Calculated properties

Si–C bond cleavage by aqueous OH⁻ in the low-k organosilicate cluster model Si(OH)3-CH3, no further explicit waters, etchant at 1 mol/L, associative path by DLPNO-CCSD(T)/CBS//B3LYP-D4 plus ωB97M-V/SMD solvation (remark: this method missed its lab check; the change with temperature is unreliable; B3LYP-D4 and ωB97M-V disagree, so the saddle may be misplaced; with so few waters the barrier may be far off) => log10 of the per-bond transition state theory rate in s⁻¹ at 80 °C in 1 M etchant -4.2
the aqueous cleavage of the Si-N bond of Si(NH2)(OH)2-NHSiH3 (a cluster model of silicon nitride) by two HF, 3 further explicit waters, etchant at 1 mol/L, its parts already together, associative path by LC-ωPBE-D3(BJ)/SMD//B3LYP-D4 (remark: this method missed its lab check; the change with temperature is unreliable; probably overstates the barrier, as another protonated group would leave first; ωB97M-V's Si-N barriers are far below those from measured etch rates) => lg(k/s⁻¹) per bond from Eyring theory at 80 °C and c(preassociated etchant) = 1 mol/L 8.0
HF2⁻-driven scission of the Si–P bond of SiF3–PH2, a cluster model of P-doped silicon, in aqueous solution, 3 further explicit waters, etchant at 1 mol/L, associative path by DLPNO-CCSD(T)/CBS//B3LYP-D4 plus ωB97M-V/SMD solvation (remark: this method missed its lab check; the change with temperature is unreliable; rough, as its top isn't a saddle) => log10 of the per-bond transition state theory rate in s⁻¹ at 80 °C in 1 M etchant 6.1
aqueous-phase oxidation of the Ge-Ge bond of GeH(GeH3)(SiH3)-GeH3 (SiGe cluster model) by PAA, 3 further explicit waters, etchant at 1 mol/L, one-step oxidation by LC-ωPBE-D3(BJ)/SMD//B3LYP-D4 (remark: this method missed its lab check; the change with temperature is unreliable; B3LYP-D4 and ωB97M-V disagree, so the saddle may be misplaced; ωB97M-V's barriers for Ge and SiGe are far above those from measured etch rates) => log10 of the per-bond transition state theory rate in s⁻¹ at 80 °C in 1 M etchant -14.5
the aqueous cleavage of the Si-N bond of Si(NHSiH3)2(NH2)-NH2 (a cluster model of silicon nitride) by HF with HCl, 3 further explicit waters, etchant at 1 mol/L, its parts already together, associative path by ωB97M-V/C-PCM//B3LYP-D4 (remark: this method missed its lab check; the change with temperature is unreliable; ωB97M-V's Si-N barriers are far below those from measured etch rates) => lg(k/s⁻¹) per bond from Eyring theory at 80 °C and c(preassociated etchant) = 1 mol/L 4.7
cleavage of the Ge–Ge bond in the Ge cluster model Ge(OH)F2-GeH3 by aqueous OH⁻, 3 further explicit waters, etchant at 1 mol/L, associative path by PBE0-D3(BJ)/SMD//B3LYP-D4 (remark: this method missed its lab check; the change with temperature is unreliable; ωB97M-V's barriers for Ge and SiGe are far above those from measured etch rates) => log10 of the per-bond transition state theory rate in s⁻¹ at 80 °C in 1 M etchant -5.0
the aqueous oxidation of the Si-Si bond of SiH(OH)-SiH2 in the ring SiH(OH)(SiH2)5 (a cluster model of amorphous silicon) by HO2⁻, 3 further explicit waters, etchant at 1 mol/L, multistep oxidation by r²SCAN-D4/SMD//B3LYP-D4 (remark: this method missed its lab check; the change with temperature is unreliable) => log10 of the per-bond transition state theory rate in s⁻¹ at 80 °C in 1 M etchant 7.2
the aqueous cleavage of the Si-Ge bond of SiH2(OH)-GeH3 (a cluster model of SiGe) by OH⁻ with N(CH3)4⁺, 3 further explicit waters, etchant at 1 mol/L, its parts already together, associative path by r²SCAN-D4/SMD//B3LYP-D4 (remark: this method missed its lab check; the change with temperature is unreliable; ωB97M-V's barriers for Ge and SiGe are far above those from measured etch rates) => lg(k/s⁻¹) per bond from Eyring theory at 80 °C and c(preassociated etchant) = 1 mol/L 4.9
the aqueous cleavage of the Si-N bond of Si(OH)3-N(CH3)2 (a cluster model of SiCN) by water (helped by H3PO4), 3 further explicit waters, etchant at 1 mol/L, associative path by r²SCAN-D4/SMD//B3LYP-D4 (remark: this method missed its lab check; the change with temperature is unreliable; ωB97M-V's Si-N barriers are far below those from measured etch rates) => log10 of the per-bond transition state theory rate in s⁻¹ at 80 °C in 1 M etchant 9.6, log10 of the per-bond transition state theory rate in s⁻¹ at 160 °C in 1 M etchant 10.3
Si-N bond breaking by acid hydrolysis (H3O⁺ in water, Si3N4 cluster model Si(NHSiH3)(OH)2-NHSiH3), 3 further explicit waters, etchant at 1 mol/L, associative path by r²SCAN-D4/SMD//B3LYP-D4 (remark: this method missed its lab check; the change with temperature is unreliable; ωB97M-V's Si-N barriers are far below those from measured etch rates) => log10 of the per-bond transition state theory rate in s⁻¹ at 80 °C in 1 M etchant 4.5
acetic acid attack in water that cleaves the W–O bond of a WO2(OH)-OWO2OH cluster used to model WO3, 3 further explicit waters, etchant at 1 mol/L, a path on which the metal first binds the new group by PBE0-D3(BJ)/SMD//B3LYP-D4 (remark: this method missed its lab check; the change with temperature is unreliable; the metal has fewer neighbors than in many solids, so may react far more easily than its film; the metal may hold too few waters; ωB97M-V's barriers on metals are below measured ones; forms with a further bridge, which can be much lower, were left out) => log10 of the per-bond transition state theory rate in s⁻¹ at 80 °C in 1 M etchant 6.8
Sn–O bond cleavage in SnF3-OSn(OH)3 (a cluster model of SnO2) by HF together with H3O⁺ in aqueous solution, 3 further explicit waters, etchant at 1 mol/L, its parts already together, a path on which the metal first binds the new group by ωB97M-V/C-PCM//B3LYP-D4 (remark: this method missed its lab check; the change with temperature is unreliable; the metal has fewer neighbors than in many solids, so may react far more easily than its film; the metal may hold too few waters; ωB97M-V's barriers on metals are below measured ones; forms with a further bridge, which can be much lower, were left out) => lg(k/s⁻¹) per bond from Eyring theory at 80 °C and c(preassociated etchant) = 1 mol/L 5.7
cleavage of the Si–O bond by aqueous F⁻ in the Si(OH)F2-OSiH3 cluster model of SiO2, 4 further explicit waters, etchant at 1 mol/L, associative path by DLPNO-CCSD(T)/CBS//B3LYP-D4 plus ωB97M-V/SMD solvation (remark: this method missed its lab check; the change with temperature is unreliable) => log10 of the per-bond transition state theory rate in s⁻¹ at 80 °C in 1 M etchant 1.2
aqueous reaction of HF with B(OH)2-OSi(OH)3 (a model cluster for borosilicate glass) that breaks the B–O bond, 2 further explicit waters, etchant at 1 mol/L, associative path by DLPNO-CCSD(T)/CBS//B3LYP-D4 plus ωB97M-V/SMD solvation (remark: this method missed its lab check; the change with temperature is unreliable) => log10 of the per-bond transition state theory rate in s⁻¹ at 80 °C in 1 M etchant 0.9
F⁻ attack on B(OH)2–OSi(OH)3 with B–O bond rupture in water (molecular model of borosilicate glass), 1 further explicit water, etchant at 1 mol/L, associative path by PBE0-D3(BJ)/SMD//B3LYP-D4 (remark: this method missed its lab check; the change with temperature is unreliable; with so few waters the barrier may be far off) => log10 of the per-bond transition state theory rate in s⁻¹ at 80 °C in 1 M etchant 0.8
Zr–N bond breaking by OH⁻(aq) in the ZrF3-NHZr(OH)3 cluster model of an oxidized Zr nitride surface, 3 further explicit waters, etchant at 1 mol/L, hydrolysis by ωB97M-V/C-PCM//B3LYP-D4 (remark: this method missed its lab check; the change with temperature is unreliable; the metal has fewer neighbors than in many solids, so may react far more easily than its film; the metal may hold too few waters; ωB97M-V's barriers on metals are below measured ones; forms with a further bridge, which can be much lower, were left out) => log10 of the per-bond transition state theory rate in s⁻¹ at 80 °C in 1 M etchant -2.4
Si-N bond breaking by acid hydrolysis (H3O⁺ in water, Si3N4 cluster model Si(NH2)2(OH)-NHSiH3), 1 further explicit water, etchant at 1 mol/L, associative path by r²SCAN-D4/SMD//B3LYP-D4 (remark: this method missed its lab check; the change with temperature is unreliable; probably overstates the barrier, as another protonated group would leave first; with so few waters the barrier may be far off; ωB97M-V's Si-N barriers are far below those from measured etch rates) => log10 of the per-bond transition state theory rate in s⁻¹ at 80 °C in 1 M etchant 0.1, log10 of the per-bond transition state theory rate in s⁻¹ at 160 °C in 1 M etchant 2.1
Ge–H bond of the SiGe model cluster Ge(SiH3)3–H oxidized by aqueous H2O2 in the presence of F⁻, 3 further explicit waters, etchant at 1 mol/L, its parts already together, one-step oxidation by PBE0-D3(BJ)/SMD//B3LYP-D4 (remark: this method missed its lab check; the change with temperature is unreliable; B3LYP-D4 and ωB97M-V disagree, so the saddle may be misplaced; ωB97M-V's barriers for Ge and SiGe are far above those from measured etch rates) => lg(k/s⁻¹) per bond from Eyring theory at 80 °C and c(preassociated etchant) = 1 mol/L -6.9
attack by H2O2, with retention of its O–O bond, that ruptures the Sn–O bond of a Sn(OH)3-OSn(OH)3 cluster representing SnO2 in aqueous medium, 3 further explicit waters, etchant at 1 mol/L, a path on which the metal first binds the new group by LC-ωPBE-D3(BJ)/SMD//B3LYP-D4 (remark: this method missed its lab check; the change with temperature is unreliable; the metal has fewer neighbors than in many solids, so may react far more easily than its film; the metal may hold too few waters; ωB97M-V's barriers on metals are below measured ones; forms with a further bridge, which can be much lower, were left out) => log10 of the per-bond transition state theory rate in s⁻¹ at 80 °C in 1 M etchant 6.7
HCl attack on a GaF2(H2O)-OGa(OH)2(H2O) cluster representing Ga2O3 with Ga–O bond rupture in aqueous medium, 3 further explicit waters, etchant at 1 mol/L, its parts already together, a path on which the metal first binds the new group by LC-ωPBE-D3(BJ)/SMD//B3LYP-D4 (remark: this method missed its lab check; the change with temperature is unreliable; the metal has fewer neighbors than in many solids, so may react far more easily than its film; the metal may hold too few waters; ωB97M-V's barriers on metals are below measured ones; forms with a further bridge, which can be much lower, were left out) => lg(k/s⁻¹) per bond from Eyring theory at 80 °C and c(preassociated etchant) = 1 mol/L 7.9
Sc-N bond cleavage of ScF2(H2O)-NHSc(OH)2(H2O) by aqueous H2O2 on a path conserving the O-O bond of H2O2, with ScF2(H2O)-NHSc(OH)2(H2O) a cluster model of ScN, 3 further explicit waters, etchant at 1 mol/L, a path on which the metal first binds the new group by LC-ωPBE-D3(BJ)/SMD//B3LYP-D4 (remark: this method missed its lab check; the change with temperature is unreliable; the metal has fewer neighbors than in many solids, so may react far more easily than its film; the metal may hold too few waters; ωB97M-V's barriers on metals are below measured ones; forms with a further bridge, which can be much lower, were left out) => log10 of the per-bond transition state theory rate in s⁻¹ at 80 °C in 1 M etchant 6.2
the aqueous cleavage of the Si-O bond of Si(OH)3-OAl(OH)3⁻ (a cluster model of a silicate of Al) by OH⁻, 3 further explicit waters, etchant at 1 mol/L, associative path by ωB97M-V/SMD//B3LYP-D4 (remark: this method missed its lab check; continuum solvation is poor at so high a charge; the metal has fewer neighbors than in many solids, so may react far more easily than its film; the metal may hold too few waters; forms with a further bridge, which can be much lower, were left out) => log10 of the per-bond transition state theory rate in s⁻¹ at 25 °C in 1 M etchant 0.6
the aqueous cleavage of the Si-O bond of SiF3-OPO(OH)2 (a cluster model of phosphosilicate glass) by H3PO4, 3 further explicit waters, etchant at 1 mol/L, associative path by ωB97M-V/C-PCM//B3LYP-D4 (remark: this method missed its lab check; the change with temperature is unreliable) => log10 of the per-bond transition state theory rate in s⁻¹ at 80 °C in 1 M etchant 6.3, log10 of the per-bond transition state theory rate in s⁻¹ at 160 °C in 1 M etchant 7.6
H2O2-induced Si–Ge bond oxidation with F⁻ participation in aqueous medium for a cluster mimicking SiGe (SiH(GeH3)(OH)-GeH3), 3 further explicit waters, etchant at 1 mol/L, its parts already together, multistep oxidation by LC-ωPBE-D3(BJ)/SMD//B3LYP-D4 (remark: this method missed its lab check; the change with temperature is unreliable; ωB97M-V's barriers for Ge and SiGe are far above those from measured etch rates) => lg(k/s⁻¹) per bond from Eyring theory at 80 °C and c(preassociated etchant) = 1 mol/L -1.7